Computed values

- gaseous (allyl)(cyclopentadienyl)palladium (PdCp(allyl)), C atom (bonded to H, 2 C and Pd; C-C 1.42 Å, C-Pd 2.06 Å), molecule in vacuo: r2SCAN+rVV10 bond length C-H 1.08 Å
- amorphous Al₂O₃ surface at a coverage of 7.2 OH per nm², C atom (bonded to H, C and N; 1.0 Å above the adsorbate-free surface's top heavy atom) of intact adsorbed imidazole, 0.90 nm⁻² coverage: r2SCAN+rVV10 (remark: one small patch, and a learned potential made the glass; the surface is metastable, as it has a lower form) bond length C-H 1.08 Å, bond length C-C 1.36 Å, bond length C-N 1.38 Å
- trimethylsilylated α-cristobalite SiO₂(101) (2.4 OSiMe3/nm², 2.4 OH/nm²), surface C atom (bonded to 3 H, and to C of the adsorbate; 1.1 Å below the adsorbate-free surface's top heavy atom) beside reacted acetylacetone (enol) (turned into C6H11O2 (with CH3 from the slab, on Si)), 0.61 nm⁻² coverage: r2SCAN+rVV10 (remark: one of several forms of this termination; other products may be lower) bond length C-H 1.09 Å, bond length C-C (to the adsorbate) 1.53 Å
- Ru(0001) slab with an ordered (2×2) overlayer of O adatoms in threefold hcp positions (¼ monolayer), C atom (bonded to 3 H and Hf) of intact adsorbed HfCp2Me2, 0.99 nm⁻² coverage: r2SCAN+rVV10 (remark: at best metastable, as a reacted form is lower) bond length C-H 1.10 Å, bond length C-Hf 2.24 Å, height above the adsorbate-free surface's top heavy atom 3.8 Å
- bare Ge(100) in the p(2×2) buckled-dimer reconstruction, C atom (bonded to H and 2 C; one of 5 alike) of intact adsorbed aniline, 0.78 nm⁻² coverage: r2SCAN+rVV10 bond length C-H 1.08 Å, bond length C-C 1.39 Å, height above the adsorbate-free surface's top heavy atom 2.0 Å
- silicon (100) surface in the 2×1 reconstruction with one chlorine atom bonded to each dimer atom, C atom (in C4H10AlO; bonded to 3 H and C; one of 2 alike) of reacted AlMe2(OiPr) (split into C4H10AlClO (with Cl from the slab, with no bond to the surface) and CH3 (on Si)), 0.85 nm⁻² coverage: r2SCAN+rVV10 (remark: other products may be lower) bond length C-H 1.09 Å, bond length C-C 1.52 Å, height above the adsorbate-free surface's top heavy atom 3.2 Å
- gaseous tetraisopropoxotitanium (Ti(OiPr)4), C atom (bonded to 3 H and C; one of 8 alike), molecule in vacuo: r2SCAN+rVV10 bond length C-H 1.09 Å, bond length C-C 1.52 Å
- gaseous tricarbonyl(2,3-dimethylbutadiene)ruthenium (Ru(dmbd)(CO)3), C atom (bonded to 2 H, C and Ru; one of 2 alike), isolated molecule: r2SCAN+rVV10 bond length C-H 1.08 Å, bond length C-C 1.44 Å, bond length C-Ru 2.20 Å
- TiN(111) slab capped by a complete O plane in place of the next N plane, with one O–H bond per three capping O atoms, C atom (in C5H14AlO; bonded to H, O and 2 C) of reacted AlMe2(OiPr) (turned into C5H14AlO (with H from the slab, on O)), 1.08 nm⁻² coverage: r2SCAN+rVV10 (remark: an idealized termination; other products may be lower) bond length C-H 1.09 Å, bond length C-O 1.46 Å, shortest bond length C-C 1.51 Å, longest bond length C-C 1.52 Å, height above the adsorbate-free surface's top heavy atom 3.2 Å
- Ir(111)-(2×2) with 0.25 ML of O in fcc sites, C atom (bonded to H, 2 C and Pt, and to Ir of the surface) of intact adsorbed Pt(MeCp)Me3, 0.98 nm⁻² coverage: r2SCAN+rVV10 bond length C-H 1.10 Å, bond length C-C 1.47 Å, bond length C-Pt 2.42 Å, bond length C-Ir (to the surface) 2.26 Å, height above the adsorbate-free surface's top heavy atom 1.1 Å
- Mo(110), with half a layer of O in threefold hollows (2×1), C atom (bonded to H, 2 C and Mg; C-C 1.41 to 1.42 Å, C-Mg 2.48 Å; one of 5 alike) of intact adsorbed MgCp2, coverage 0.89 per nm²: r2SCAN+rVV10 (remark: partly dissociated, with a bond stretched by over 18%) bond length C-H 1.08 Å, height above the adsorbate-free surface's top heavy atom 2.2 Å
- RuAl(110) (clean surface), C atom (bonded to H and 2 C, and to Ru of the surface; one of 2 alike) of intact adsorbed Pt(MeCp)Me3, 1.00 nm⁻² coverage: r2SCAN+rVV10 (remark: partly dissociated, with a bond stretched by over 18%; at best metastable, as a reacted form is lower) bond length C-H 1.09 Å, shortest bond length C-C 1.46 Å, longest bond length C-C 1.48 Å, bond length C-Ru (to the surface) 2.32 Å, height above the adsorbate-free surface's top heavy atom 2.4 Å
- clean C54-TiSi₂(001), C atom (bonded to H and 2 C; 3.0 Å above the adsorbate-free surface's top heavy atom) of intact adsorbed pyridine, 0.64 nm⁻² coverage: r2SCAN+rVV10 (remark: the thin slab distorts; the surface is metastable, as it has a lower form) bond length C-H 1.08 Å, shortest bond length C-C 1.36 Å, longest bond length C-C 1.43 Å
- hydroxylated monoclinic HfO2(-111), with 2.3 terminal OH and 2.3 bridging OH per nm², C atom (bonded to H, O and 2 C) of intact adsorbed AlMe2(OiPr), coverage 0.76 per nm²: r2SCAN+rVV10 bond length C-H 1.09 Å, bond length C-O 1.46 Å, shortest bond length C-C 1.51 Å, longest bond length C-C 1.52 Å, height above the adsorbate-free surface's top heavy atom 1.7 Å
- NiAl(110) (clean surface), C atom (bonded to 3 H and N; one of 3 alike) of intact adsorbed AlH3(NMe3), 1.08 nm⁻² coverage: r2SCAN+rVV10 bond length C-H 1.09 Å, bond length C-N 1.48 Å, height above the adsorbate-free surface's top heavy atom 4.4 Å
- bare W(110), C atom (bonded to H and 2 C, and to W of the surface; one of 3 alike) of intact adsorbed aniline, coverage 0.88 per nm²: r2SCAN+rVV10 bond length C-H 1.09 Å, bond length C-C 1.46 Å, bond length C-W (to the surface) 2.19 Å, height above the adsorbate-free surface's top heavy atom 2.3 Å
- gaseous isopropoxodimethylindium (InMe2(OiPr)), C atom (bonded to 3 H and In; one of 2 alike), isolated molecule: r2SCAN+rVV10 bond length C-H 1.09 Å, bond length C-In 2.14 Å
- gaseous aminotrimethylsilane (SiMe3(NH2)), C atom (bonded to 3 H and Si; one of 3 alike), molecule in vacuo: r2SCAN+rVV10 bond length C-H 1.09 Å, bond length C-Si 1.87 Å
- uncovered (111) face of rhodium, C atom (bonded to H, O and 2 C) of intact adsorbed AlMe2(OiPr), 1.01 nm⁻² coverage: r2SCAN+rVV10 (remark: partly dissociated, with a bond stretched by over 18%; at best metastable, as a reacted form is lower) bond length C-H 1.11 Å, bond length C-O 1.43 Å, bond length C-C 1.51 Å, height above the adsorbate-free surface's top heavy atom 3.0 Å
- uncovered (111) face of copper, C atom (bonded to 2 H, N and C) of intact adsorbed BuNH2, 1.14 nm⁻² coverage: r2SCAN+rVV10 bond length C-H 1.10 Å, bond length C-N 1.48 Å, bond length C-C 1.51 Å, height above the adsorbate-free surface's top heavy atom 3.0 Å
- a-Si₃N₄ with 4.3 NH₂/nm² and 4.3 NH/nm², C atom (in C3H9Si; bonded to 3 H and Si; one of 3 alike) of reacted SiHMe3 (split into C3H9Si (on N) and H (on Si)), 0.86 nm⁻² coverage: r2SCAN+rVV10 (remark: one small patch, and a learned potential made the glass; the surface is metastable, as it has a lower form; other products may be lower) bond length C-H 1.09 Å, bond length C-Si 1.87 Å, height above the adsorbate-free surface's top heavy atom 2.4 Å
- gaseous tris(N,N'-diisopropylformamidinato)indium (In(iPr-fmd)3), C atom (bonded to H, N and 2 C; one of 6 alike), molecule in vacuo: r2SCAN+rVV10 bond length C-H 1.10 Å, bond length C-N 1.45 Å, shortest bond length C-C 1.52 Å, longest bond length C-C 1.53 Å
- bare Si0.5Ge0.5(100), with buckled dimers (p(2×2)), C atom (in C4H12NSi; bonded to 3 H and Si; one of 2 alike) of reacted SiMe2(NMe2)2 (split into C4H12NSi (on Ge and Si) and C2H6N (on Si)), coverage 0.82 per nm²: r2SCAN+rVV10 (remark: one random arrangement of the alloy; other products may be lower) bond length C-H 1.09 Å, bond length C-Si 1.86 Å, height above the adsorbate-free surface's top heavy atom 3.0 Å
- bare bixbyite In2O3(111), C atom (in C5H7O2; bonded to 3 H and C; one of 2 alike) of reacted acetylacetone (enol) (split into C5H7O2 (on In) and H (on O)), coverage 0.56 per nm²: r2SCAN+rVV10 (remark: other products may be lower) bond length C-H 1.09 Å, bond length C-C 1.50 Å, height above the adsorbate-free surface's top heavy atom 2.1 Å